Computed values

At the DFT-r2SCAN level, CuLi5N2 (Immm) shows a calculated density of 2.45 g/cc, a decomposition energy (negative if stable) of -18 meV atom⁻¹ and an E_coh of 3.10 eV atom⁻¹.
According to DFT-PBEsol, Cs2F4Sr (Cmce) has a calculated density of 4.35 g/cc.
According to r²SCAN+U, BaCaO4V (P4/nmm) has a calculated density of 5.08 g/cc and a decomposition energy (negative if stable) of 81 meV atom⁻¹.
At the DFT-PBE level, B2OsPtSr (Fdd2) shows a calculated density of 10.37 g/cc, a decomposition energy (negative if stable) of 39 meV atom⁻¹, an E_coh of 6.07 eV atom⁻¹ and a N(EF) of 0.18 per eV per atom.
At the r²SCAN+U level, Cr3WO8 (P2) shows a calculated density of 6.44 g/cc.
At the DFT-PBE level, CsSbF6 (R3m) shows a calculated density of 2.02 g/cc, a decomposition energy (negative if stable) of 36 meV atom⁻¹ and an E_coh of 3.83 eV atom⁻¹.
According to DFT-PBE, Mg2FeCo3 (P63/mmc) has a calculated density of 5.79 g/cc, a decomposition energy (negative if stable) of 13 meV atom⁻¹, an E_coh of 3.85 eV atom⁻¹ and a N(EF) of 0.93 per eV per atom.
According to DFT-r2SCAN, CrMoO4 (Pnc2) has a calculated density of 5.62 g/cc, an E_coh of 5.61 eV atom⁻¹ and a N(EF) of 0.07 per eV per atom.
At the DFT-r2SCAN level, AuCu5Si (R-3m) shows a calculated density of 9.76 g/cc, a decomposition energy (negative if stable) of 170 meV atom⁻¹, an E_coh of 3.84 eV atom⁻¹ and a N(EF) of 0.28 per eV per atom.
At the DFT-r2SCAN level, F3PbRb (R3c) shows a calculated density of 5.66 g/cc and an E_coh of 3.93 eV atom⁻¹.
According to DFT-r2SCAN, B8CrTi (Pmmm) has a calculated density of 3.86 g/cc, an E_coh of 5.99 eV atom⁻¹ and a N(EF) of 0.25 per eV per atom.
According to DFT-r2SCAN, delafossite AgCoO2 (R-3m) has a calculated density of 7.59 g/cc, a decomposition energy (negative if stable) of -112 meV atom⁻¹ and an E_coh of 4.32 eV atom⁻¹.
Experimentally, Cu0.5Ni0.5Fe2O4 (alloy, spinel, Fd-3m) has a density of 5.36 g/cm³ (ceramic, 298 K, X-ray density, X-ray diffraction). According to r²SCAN+U, CuFe4NiO8 (C2/m) has a calculated density of 5.36 g/cc and a decomposition energy (negative if stable) of 19 meV atom⁻¹.
At the DFT-r2SCAN level, GdIr (Cmcm) shows a calculated density of 13.25 g/cc, an E_coh of 6.32 eV atom⁻¹ and a N(EF) of 0.21 per eV per atom.
At the DFT-PBE level, BNbSi2Ta4 (Ima2) shows a calculated density of 12.15 g/cc, a decomposition energy (negative if stable) of 16 meV atom⁻¹, an E_coh of 7.51 eV atom⁻¹ and a N(EF) of 0.19 per eV per atom.
According to DFT-r2SCAN, Cl4MgNa2 (Pbam) has a calculated density of 2.27 g/cc, a decomposition energy (negative if stable) of 8 meV atom⁻¹ and an E_coh of 3.42 eV atom⁻¹.